crystal, method, remark, thermochemical onset at 0 K [eV]
gas-phase dissociative ionization e⁻ + SiMe3 → SiMe2⁺ + CH3 + 2 e⁻, B2GP-PLYP-D3(BJ)//ωB97X-D3(BJ), not checked against measurements, 10.32
the gas-phase ion-pair formation e⁻ + HfCl2(OH)2 → HfCl(OH)2⁺ + Cl⁻ + e⁻, CCSD(T)//ωB97X-D3(BJ), not checked against measurements, 8.69